Calculated properties

V2Rh3Zn (space group P4/mmm) / r2SCAN (remark: metallic, and in good metals electrons carry most of the heat) / bulk/shear modulus ratio: 2.20 / P-wave velocity VP: 5.95 km/s / transverse acoustic velocity: 3.17 km/s / Debye velocity: 3.54 km/s / TD: 443 K / minimum phonon thermal conductivity: 1.2 W/m·K
La2SnN (space group Cccm) / r2SCAN+rVV10 (remark: metallic, and in good metals electrons carry most of the heat) / bulk/shear modulus ratio: 2.39 / P-wave velocity VP: 3.20 km/s / transverse acoustic velocity: 1.66 km/s / Debye velocity: 1.85 km/s / TD: 181 K / minimum phonon thermal conductivity: 0.39 W/m·K
Ca4Bi6O13 (space group Amm2) / r2SCAN / bulk/shear modulus ratio: 2.21 / P-wave velocity VP: 3.79 km/s / transverse acoustic velocity: 2.01 km/s / Debye velocity: 2.25 km/s / TD: 264 K / minimum phonon thermal conductivity: 0.68 W/m·K
Sr3V2O6 (space group P-1) / r2SCAN+U / bulk/shear modulus ratio: 2.37 / P-wave velocity VP: 6.01 km/s / transverse acoustic velocity: 3.12 km/s / Debye velocity: 3.50 km/s / TD: 440 K / minimum phonon thermal conductivity: 1.2 W/m·K
Li(H2SeO3)(HSeO3) (space group Pc) / r2SCAN / bulk/shear modulus ratio: 1.39 / P-wave velocity VP: 4.13 km/s / transverse acoustic velocity: 2.50 km/s / Debye velocity: 2.77 km/s / TD: 373 K / minimum phonon thermal conductivity: 1.0 W/m·K
CrTiN (space group P4/nmm) / r2SCAN (remark: metallic, and in good metals electrons carry most of the heat) / bulk/shear modulus ratio: 1.20 / P-wave velocity VP: 8.26 km/s / transverse acoustic velocity: 5.19 km/s / Debye velocity: 5.72 km/s / TD: 772 K / minimum phonon thermal conductivity: 2.1 W/m·K
Cs8Ga11Cl (space group R-3c) / r2SCAN / bulk/shear modulus ratio: 1.52 / P-wave velocity VP: 2.47 km/s / transverse acoustic velocity: 1.46 km/s / Debye velocity: 1.62 km/s / TD: 145 K / minimum phonon thermal conductivity: 0.27 W/m·K
C8H24F6N7NiP (space group P-1) / r2SCAN+rVV10 / bulk/shear modulus ratio: 1.70 / P-wave velocity VP: 4.09 km/s / transverse acoustic velocity: 2.35 km/s / Debye velocity: 2.61 km/s / TD: 387 K / minimum phonon thermal conductivity: 1.2 W/m·K
usovite-type Ba2CaCuFe2F14 / r2SCAN+U / bulk/shear modulus ratio: 1.94 / P-wave velocity VP: 4.59 km/s / transverse acoustic velocity: 2.54 km/s / Debye velocity: 2.83 km/s / TD: 352 K / minimum phonon thermal conductivity: 0.94 W/m·K
MgFe4P12O36 (space group P1) / r2SCAN+U (remark: metallic, and in good metals electrons carry most of the heat) / bulk/shear modulus ratio: 2.01 / P-wave velocity VP: 6.56 km/s / transverse acoustic velocity: 3.59 km/s / Debye velocity: 4.00 km/s / TD: 524 K / minimum phonon thermal conductivity: 1.5 W/m·K
HfTi3P4 (space group P3m1) / r2SCAN (remark: metallic, and in good metals electrons carry most of the heat) / bulk/shear modulus ratio: 1.52 / P-wave velocity VP: 6.90 km/s / transverse acoustic velocity: 4.08 km/s / Debye velocity: 4.52 km/s / TD: 533 K / minimum phonon thermal conductivity: 1.3 W/m·K
Cs2LiGaF6 (space group P-3m1) / r2SCAN / bulk/shear modulus ratio: 2.23 / P-wave velocity VP: 3.22 km/s / transverse acoustic velocity: 1.71 km/s / Debye velocity: 1.91 km/s / TD: 221 K / minimum phonon thermal conductivity: 0.56 W/m·K